{"formula": "Al3Sc", "sg": "Pm-3m", "case": "free-standing 0.71 nm thick (111) film, 3 atomic layers, with 3.5 F atoms/nm² adsorbed in an ordered layer on the top face, 300 K, current along [1-21]", "xc": "RPBE on rescaled r2SCAN geometries", "remark": "not checked against measurements", "ballistic electrical conductance per unit transverse length [G₀/nm]": 2.67, "area-specific ballistic conductance G_bal/A [×10¹⁵ S/m²]": 0.289, "Sharvin conductance per unit area relative to the bulk value": 0.520, "CRTA conductivity divided by the bulk value at identical τ": 0.226, "ballistic conductance ratio G/G_clean (same crystallographic direction)": 0.824}
{"formula": "NiSi", "sg": "Pnma", "case": "free-standing (001) nanofilm (thickness 0.84 nm), 12 atomic layers, both faces Si-terminated and cut 0.59 Å above the next Ni layer, 300 K, current along [100]", "xc": "DFT-r2SCAN", "remark": "not checked against measurements; a slightly lower magnetic state may exist", "ballistic conductance per unit width at E − EF = -0.2 eV [G₀/nm]": 4.41, "ballistic conductance per unit width at E − EF = -0.1 eV [G₀/nm]": 4.65, "ballistic conductance per unit width at E − EF = +0.1 eV [G₀/nm]": 6.22, "ballistic conductance per unit width at E − EF = +0.2 eV [G₀/nm]": 6.56}
{"formula": "Cu", "sg": "Fm-3m", "case": "free-standing (100) nanofilm (thickness 1.07 nm), 6 atomic layers, with 7.8 F atoms/nm² adsorbed in an ordered layer on the top face, 300 K, current along [011]", "xc": "PBEsol on rescaled r2SCAN geometries", "remark": "not checked against measurements", "ballistic electrical conductance per unit transverse length [G₀/nm]": 7.74, "area-specific ballistic conductance G_bal/A [×10¹⁵ S/m²]": 0.561, "Sharvin conductance per unit area relative to the bulk value": 0.474, "CRTA conductivity divided by the bulk value at identical τ": 0.371, "ballistic conductance ratio G/G_clean (same crystallographic direction)": 0.491}
{"formula": "CoSi2", "sg": "Fm-3m", "case": "free-standing (100) nanofilm (thickness 1.24 nm), 9 atomic layers, both faces Si-terminated, 300 K, current along [001]", "xc": "DFT-r2SCAN", "remark": "not checked against measurements", "ballistic conductance per unit width at E − EF = -0.2 eV [G₀/nm]": 15.3, "ballistic conductance per unit width at E − EF = -0.1 eV [G₀/nm]": 15.4, "ballistic conductance per unit width at E − EF = +0.1 eV [G₀/nm]": 13.4, "ballistic conductance per unit width at E − EF = +0.2 eV [G₀/nm]": 13.0}
{"formula": "W", "sg": "Im-3m", "case": "free-standing (110) nanofilm (thickness 0.67 nm), 3 atomic layers, 300 K, current along [001]", "xc": "DFT-r2SCAN", "remark": "not checked against measurements", "ballistic electrical conductance per unit transverse length [G₀/nm]": 11.0, "area-specific ballistic conductance G_bal/A [×10¹⁵ S/m²]": 1.27, "Sharvin conductance per unit area relative to the bulk value": 1.45, "CRTA conductivity divided by the bulk value at identical τ": 1.14}
{"formula": "Pt", "sg": "Fm-3m", "case": "free-standing (110) nanofilm (thickness 1.8 nm), 13 atomic layers, 300 K, current along [001]", "xc": "r2SCAN on rescaled PBEsol geometries", "remark": "not checked against measurements", "ballistic electrical conductance per unit transverse length [G₀/nm]": 36.7, "area-specific ballistic conductance G_bal/A [×10¹⁵ S/m²]": 1.57, "Sharvin conductance per unit area relative to the bulk value": 0.758, "CRTA conductivity divided by the bulk value at identical τ": 0.583}
{"formula": "Mo", "sg": "Im-3m", "case": "free-standing 0.63 nm thick (100) film, 4 atomic layers, with 10.1 F atoms/nm² adsorbed in an ordered layer on the top face, 300 K, current along [011]", "xc": "DFT-r2SCAN", "remark": "not checked against measurements", "ballistic conductance per unit width at E − EF = -0.2 eV [G₀/nm]": 7.91, "ballistic conductance per unit width at E − EF = -0.1 eV [G₀/nm]": 6.80, "ballistic conductance per unit width at E − EF = +0.1 eV [G₀/nm]": 6.63, "ballistic conductance per unit width at E − EF = +0.2 eV [G₀/nm]": 6.91}
{"formula": "Ag", "sg": "Fm-3m", "case": "free-standing (111) nanofilm (thickness 0.71 nm), 3 atomic layers, 300 K, current along [10-1]", "xc": "RPBE on rescaled r2SCAN geometries", "remark": "not checked against measurements", "ballistic electrical conductance per unit transverse length [G₀/nm]": 8.50, "area-specific ballistic conductance G_bal/A [×10¹⁵ S/m²]": 0.903, "Sharvin conductance per unit area relative to the bulk value": 1.04, "CRTA conductivity divided by the bulk value at identical τ": 1.02}
{"formula": "TiSi2", "sg": "Fddd", "case": "free-standing 1.7 nm thick (001) film, with a the shortest axis and c the longest, 8 atomic layers, with 5.1 N atoms/nm² adsorbed in an ordered layer on the top face, 300 K, current along [100]", "xc": "RPBE on rescaled r2SCAN geometries", "remark": "not checked against measurements; functionals differ widely on its moments", "ballistic electrical conductance per unit transverse length [G₀/nm]": 10.8, "area-specific ballistic conductance G_bal/A [×10¹⁵ S/m²]": 0.486, "Sharvin conductance per unit area relative to the bulk value": 0.734, "CRTA conductivity divided by the bulk value at identical τ": 0.477, "ballistic conductance ratio G/G_clean (same crystallographic direction)": 0.912}
{"formula": "NiAl", "sg": "Pm-3m", "case": "free-standing (110) nanofilm (thickness 0.81 nm), 4 atomic layers, 300 K, current along [1-10]", "xc": "RPBE on rescaled r2SCAN geometries", "remark": "not checked against measurements", "ballistic electrical conductance per unit transverse length [G₀/nm]": 11.3, "area-specific ballistic conductance G_bal/A [×10¹⁵ S/m²]": 1.06, "Sharvin conductance per unit area relative to the bulk value": 1.07, "CRTA conductivity divided by the bulk value at identical τ": 0.941}
{"formula": "Ru2Si", "sg": "Pnma", "case": "free-standing 0.62 nm thick (001) film, 10 atomic layers, both faces Si-terminated and cut 0.24 Å above the next Ru layer, 300 K, current along [010]", "xc": "RPBE on rescaled r2SCAN geometries", "remark": "not checked against measurements", "ballistic electrical conductance per unit transverse length [G₀/nm]": 4.95, "area-specific ballistic conductance G_bal/A [×10¹⁵ S/m²]": 0.616, "Sharvin conductance per unit area relative to the bulk value": 0.833, "CRTA conductivity divided by the bulk value at identical τ": 0.701}
{"formula": "Ru", "sg": "P63/mmc", "case": "free-standing (0001) nanofilm (thickness 1.49 nm), 7 atomic layers, 300 K, current along [11-20]", "xc": "RPBE on rescaled r2SCAN geometries", "remark": "not checked against measurements", "ballistic electrical conductance per unit transverse length [G₀/nm]": 30.3, "area-specific ballistic conductance G_bal/A [×10¹⁵ S/m²]": 1.56, "Sharvin conductance per unit area relative to the bulk value": 1.08, "CRTA conductivity divided by the bulk value at identical τ": 0.908}
{"formula": "MoP", "sg": "P-6m2", "case": "free-standing (10-10) nanofilm (thickness 1.12 nm), 8 atomic layers, unlike faces with the top one P-terminated, with 9.7 F atoms/nm² adsorbed in an ordered layer on the top face, 300 K, current along [1-210]", "xc": "PBEsol + non-self-consistent spin-orbit coupling on rescaled r2SCAN geometries", "remark": "not checked against measurements", "ballistic conductance per unit width at E − EF = -0.2 eV [G₀/nm]": 8.80, "ballistic conductance per unit width at E − EF = -0.1 eV [G₀/nm]": 8.24, "ballistic conductance per unit width at E − EF = +0.1 eV [G₀/nm]": 8.13, "ballistic conductance per unit width at E − EF = +0.2 eV [G₀/nm]": 8.35}
{"formula": "WC", "sg": "P-6m2", "case": "free-standing (0001) nanofilm (thickness 1.85 nm), 13 atomic layers, both faces W-terminated, 300 K, current along [1-100]", "xc": "PBEsol on rescaled r2SCAN geometries", "remark": "not checked against measurements", "ballistic electrical conductance per unit transverse length [G₀/nm]": 8.83, "area-specific ballistic conductance G_bal/A [×10¹⁵ S/m²]": 0.372, "Sharvin conductance per unit area relative to the bulk value": 1.23, "CRTA conductivity divided by the bulk value at identical τ": 1.25}
{"formula": "Ir", "sg": "Fm-3m", "case": "free-standing (100) nanofilm (thickness 0.77 nm), 4 atomic layers, with 6.7 N atoms/nm² adsorbed in an ordered layer on the top face, 300 K, current along [001]", "xc": "PBEsol on rescaled r2SCAN geometries", "remark": "not checked against measurements", "ballistic conductance per unit width at E − EF = -0.2 eV [G₀/nm]": 14.7, "ballistic conductance per unit width at E − EF = -0.1 eV [G₀/nm]": 15.0, "ballistic conductance per unit width at E − EF = +0.1 eV [G₀/nm]": 13.5, "ballistic conductance per unit width at E − EF = +0.2 eV [G₀/nm]": 14.8}
{"formula": "Rh", "sg": "Fm-3m", "case": "free-standing (110) nanofilm (thickness 1.35 nm), 10 atomic layers, 300 K, current along [001]", "xc": "DFT-r2SCAN", "remark": "not checked against measurements; magnetic here, unlike the bulk, perhaps spuriously; functionals differ widely on its moments", "ballistic electrical conductance per unit transverse length [G₀/nm]": 20.3, "area-specific ballistic conductance G_bal/A [×10¹⁵ S/m²]": 1.17, "Sharvin conductance per unit area relative to the bulk value": 0.492, "CRTA conductivity divided by the bulk value at identical τ": 0.270, "fraction of the ballistic conductance carried by the more conductive spin channel [%]": 50}
{"formula": "Os", "sg": "P63/mmc", "case": "free-standing (11-20) nanofilm (thickness 1.78 nm), 13 atomic layers, 300 K, current along [0001]", "xc": "PBEsol on rescaled r2SCAN geometries", "remark": "not checked against measurements; the relaxation wasn't fully converged; functionals differ widely on its moments", "ballistic conductance per unit width at E − EF = -0.2 eV [G₀/nm]": 21.4, "ballistic conductance per unit width at E − EF = -0.1 eV [G₀/nm]": 22.5, "ballistic conductance per unit width at E − EF = +0.1 eV [G₀/nm]": 23.3, "ballistic conductance per unit width at E − EF = +0.2 eV [G₀/nm]": 22.1}
{"formula": "IrAl", "sg": "Pm-3m", "case": "free-standing (100) nanofilm (thickness 1.05 nm), 7 atomic layers, both faces Al-terminated, 300 K, current along [010]", "xc": "PBEsol + non-self-consistent spin-orbit coupling on rescaled r2SCAN geometries", "remark": "not checked against measurements; run without spin, though it may be magnetic", "ballistic electrical conductance per unit transverse length [G₀/nm]": 8.27, "area-specific ballistic conductance G_bal/A [×10¹⁵ S/m²]": 0.612, "Sharvin conductance per unit area relative to the bulk value": 1.88, "CRTA conductivity divided by the bulk value at identical τ": 1.11}
{"formula": "NiSi2", "sg": "Fm-3m", "case": "free-standing (111) nanofilm (thickness 1.24 nm), 12 atomic layers, both faces Si-terminated and cut 0.78 Å above the next Ni layer, with 8 O atoms/nm² adsorbed in an ordered layer on the top face, 300 K, current along [10-1]", "xc": "PBEsol on rescaled r2SCAN geometries", "remark": "not checked against measurements", "ballistic conductance per unit width at E − EF = -0.2 eV [G₀/nm]": 4.83, "ballistic conductance per unit width at E − EF = -0.1 eV [G₀/nm]": 5.98, "ballistic conductance per unit width at E − EF = +0.1 eV [G₀/nm]": 7.36, "ballistic conductance per unit width at E − EF = +0.2 eV [G₀/nm]": 7.11}
{"formula": "TaAs", "sg": "I41md", "case": "free-standing (112) nanofilm (thickness 1.8 nm), 16 atomic layers, unlike faces with the top one Ta-terminated, 300 K, current along [1-10]", "xc": "PBEsol + non-self-consistent spin-orbit coupling on rescaled r2SCAN geometries", "remark": "not checked against measurements; functionals differ widely on its moments; run without spin, though it may be magnetic", "ballistic electrical conductance per unit transverse length [G₀/nm]": 3.29, "area-specific ballistic conductance G_bal/A [×10¹⁵ S/m²]": 0.143, "Sharvin conductance per unit area relative to the bulk value": 3.99, "CRTA conductivity divided by the bulk value at identical τ": 1.52}
{"formula": "Al", "sg": "Fm-3m", "case": "free-standing (111) nanofilm (thickness 0.69 nm), 3 atomic layers, with 7.3 H atoms/nm² adsorbed in an ordered layer on the top face, 300 K, current along [1-21]", "xc": "RPBE on rescaled r2SCAN geometries", "remark": "not checked against measurements", "ballistic conductance per unit width at E − EF = -0.2 eV [G₀/nm]": 7.38, "ballistic conductance per unit width at E − EF = -0.1 eV [G₀/nm]": 7.87, "ballistic conductance per unit width at E − EF = +0.1 eV [G₀/nm]": 7.61, "ballistic conductance per unit width at E − EF = +0.2 eV [G₀/nm]": 8.26}
{"formula": "PtAl", "sg": "P213", "case": "free-standing (100) nanofilm (thickness 2.93 nm), 24 atomic layers, both faces Al/Pt-terminated and cut 0.92 Å above the next Al/Pt layer, 300 K, current along the more conductive in-plane <100> axis", "xc": "RPBE on rescaled r2SCAN geometries", "remark": "not checked against measurements", "ballistic conductance per unit width at E − EF = -0.2 eV [G₀/nm]": 12.1, "ballistic conductance per unit width at E − EF = -0.1 eV [G₀/nm]": 9.08, "ballistic conductance per unit width at E − EF = +0.1 eV [G₀/nm]": 7.36, "ballistic conductance per unit width at E − EF = +0.2 eV [G₀/nm]": 8.27}
{"formula": "TiAl", "sg": "P4/mmm", "case": "free-standing (111) nanofilm (thickness 0.23 nm), indices of the four-atom cell, 1 atomic layer, 300 K, current along [1-10]", "xc": "PBEsol on rescaled r2SCAN geometries", "remark": "not checked against measurements", "ballistic conductance per unit width at E − EF = -0.2 eV [G₀/nm]": 4.03, "ballistic conductance per unit width at E − EF = -0.1 eV [G₀/nm]": 4.10, "ballistic conductance per unit width at E − EF = +0.1 eV [G₀/nm]": 4.66, "ballistic conductance per unit width at E − EF = +0.2 eV [G₀/nm]": 5.05}
{"formula": "RhAl", "sg": "Pm-3m", "case": "free-standing (110) nanofilm (thickness 1.05 nm), 5 atomic layers, with 8 F atoms/nm² adsorbed in an ordered layer on the top face, 300 K, current along [1-10]", "xc": "DFT-r2SCAN", "remark": "not checked against measurements", "ballistic electrical conductance per unit transverse length [G₀/nm]": 5.09, "area-specific ballistic conductance G_bal/A [×10¹⁵ S/m²]": 0.375, "Sharvin conductance per unit area relative to the bulk value": 0.911, "CRTA conductivity divided by the bulk value at identical τ": 0.600, "ballistic conductance ratio G/G_clean (same crystallographic direction)": 0.968}